Computed values

Mg2HgZnSe4 (I-42m, No. 121), Mg-site Cu, on 1 of 8 sublattice sites; r²SCAN; net magnetic moment of the simulation cell (spin only) 1 Bohr magnetons; largest single-site spin moment (m_max) 0.314 Bohr magnetons
CdZn3O4 (Pm), neutral Zn vacancy (site 2 of 6), 32-atom cell, from the pure elements; PET-OMat-S (machine-learned potential); formation energy E_f 5.11 eV